First-principles data

Formula & System & Functional & Remark & Infrared intensity gained (per cell, as that of one line of the same height) [km/mol] \\
\hline
silicon (001) (clean, 2x1 reconstruction) & gain peak (mostly the symmetric Si-H stretch of SiH2 bonded to C and Ge) in the infrared difference spectrum (after less before, reacting groups only, field normal to the surface, 20 cm-1 line width) of the step SiH3CH3(g) → SiH2CH3* + H* (at neighbouring atoms of two dimers in one row (bare Ge and bare Ge)), 2.4 nm² supercell & r2SCAN+rVV10 & not checked against measurements; this method's intensities are noisy on Si and Ge, and weak ones by twofold or more; the product may have lower forms & 25 \\
OH-terminated amorphous SiO$_{2}$ (4.1 OH nm⁻²) & gain peak (mostly the antisymmetric Si-O stretch of O bonded to two Si) in the infrared difference spectrum (after less before, reacting groups only, field normal to the surface, 20 cm-1 line width) of the step O-H* + SiMe3(OEt) → O-SiMe3* + EtOH, 1.5 nm² supercell & r2SCAN+rVV10 & not checked against measurements; one small patch, and a learned potential made the glass; the product may have lower forms & 150 \\